First-principles data

At the DFT-PBEsol level, Ruddlesden-Popper Sr4Ti3O10 ((001) film clamped to the lattice of SrMoO3, space group Aea2) (remark: not checked against measurements) shows a lowest optical phonon frequency ω(Γ) for the 34-atom cell with no LO-TO correction of 48 1/cm and a maximum zone-center optical frequency ω_max for the 34-atom cell excluding LO-TO splitting of 799 1/cm.
At the DFT-PBEsol level, TiO2 in the rutile structure ((100) film strained 50% of the way to the lattice of WO2, space group C2) (remark: not checked against measurements) shows a lowest optical phonon frequency ω(Γ) for the 24-atom cell with no LO-TO correction of 19 1/cm and a maximum zone-center optical frequency ω_max for the 24-atom cell excluding LO-TO splitting of 793 1/cm.
At the DFT-PBEsol level, rutile TiO2 ((111) film at -0.5% biaxial strain, space group C2/m) (remark: not checked against measurements; its symmetry isn't settled) shows a lowest optical phonon frequency ω(Γ) for the 24-atom cell with no LO-TO correction of 8 1/cm and a maximum zone-center optical frequency ω_max for the 24-atom cell excluding LO-TO splitting of 803 1/cm.
At the DFT-PBEsol level, Y-substituted anatase TiO2 with 2 Y on the Ti sublattice and 1 vacancy on the O sublattice per 8 f.u. (lowest arrangement found, stress-free, space group P1) (remark: not checked against measurements; the anatase cell is probably only metastable; the anatase cell is partly reconstructed) shows a lowest optical phonon frequency ω(Γ) for the 23-atom cell with no LO-TO correction of 64 1/cm and a maximum zone-center optical frequency ω_max for the 23-atom cell excluding LO-TO splitting of 911 1/cm.
At the DFT-PBEsol level, rutile-phase TiO2 containing 1 Sc in place of Ti and 1 F in place of O per 8 formula units (lowest arrangement found, stress-free, space group Imm2) (remark: not checked against measurements) shows a lowest optical phonon frequency ω(Γ) for the 24-atom cell with no LO-TO correction of 62 1/cm and a maximum zone-center optical frequency ω_max for the 24-atom cell excluding LO-TO splitting of 794 1/cm.
According to DFT-PBEsol, Si-doped rutile TiO2 (1 Si replacing Ti in 8 formula units) ((110) film clamped to the lattice of SnO2, space group P1) (remark: not checked against measurements; for one orientation of the dopants) has a lowest optical phonon frequency ω(Γ) for the 24-atom cell with no LO-TO correction of 76 1/cm and a maximum zone-center optical frequency ω_max for the 24-atom cell excluding LO-TO splitting of 947 1/cm.
According to DFT-PBEsol, perovskite SrTiO3 with 1 Ti replaced by Al and 1 O by F in a supercell of 8 formula units (lowest arrangement found, stress-free, space group P1) (remark: not checked against measurements; its symmetry isn't settled) has a lowest optical phonon frequency ω(Γ) for the 40-atom cell with no LO-TO correction of 25 1/cm and a maximum zone-center optical frequency ω_max for the 40-atom cell excluding LO-TO splitting of 826 1/cm.
At the DFT-PBEsol level, rutile TiO2–HfO2 with (110) superlattice ordering (1 and 3 cation planes in turn, stress-free, space group Pm) (remark: not checked against measurements) shows a lowest optical phonon frequency ω(Γ) for the 48-atom cell with no LO-TO correction of 40 1/cm and a maximum zone-center optical frequency ω_max for the 48-atom cell excluding LO-TO splitting of 809 1/cm.
At the DFT-PBEsol level, rutile-phase TiO2 containing 1 Y in place of Ti and 1 Cl in place of O per 8 formula units (lowest arrangement found, stress-free, space group Cm) (remark: not checked against measurements) shows a lowest optical phonon frequency ω(Γ) for the 24-atom cell with no LO-TO correction of 31 1/cm and a maximum zone-center optical frequency ω_max for the 24-atom cell excluding LO-TO splitting of 805 1/cm.
According to DFT-PBEsol, perovskite SrTiO3 with 6 Sr replaced by La and 6 Ti by Al in a supercell of 8 formula units (one quasi-random cell, stress-free, space group Ama2) (remark: not checked against measurements) has a lowest optical phonon frequency ω(Γ) for the 40-atom cell with no LO-TO correction of 56 1/cm and a maximum zone-center optical frequency ω_max for the 40-atom cell excluding LO-TO splitting of 797 1/cm.
According to DFT-PBEsol, the 8-formula-unit anatase TiO2 supercell with 3 Zr substituted for Ti (one quasi-random cell, stress-free, space group P2) (remark: not checked against measurements) has a lowest optical phonon frequency ω(Γ) for the 24-atom cell with no LO-TO correction of 38 1/cm and a maximum zone-center optical frequency ω_max for the 24-atom cell excluding LO-TO splitting of 810 1/cm.
At the DFT-PBEsol level, rutile TiO2 ((101) film clamped to the lattice of MoO2, space group P1) (remark: not checked against measurements) shows a lowest optical phonon frequency ω(Γ) for the 24-atom cell with no LO-TO correction of 50 1/cm and a maximum zone-center optical frequency ω_max for the 24-atom cell excluding LO-TO splitting of 763 1/cm.